{"compound": "α-cristobalite SiO2(101) with 4.9 single silanols per nm²", "system": "band of the O-H stretch of hydrogen-bonded OH bonded to Si (one mode per cell) at the reacting site before the step O-Ru(C5H5)* + H2O + H2O → O-Ru(OH)* + CpH + H2O (earlier: RuCp2 binds at O-H and loses Cp as CpH), 1.6 nm² cell", "method": "DFT (PBEsol)", "mean length of the stretching bonds [Å]": 0.996}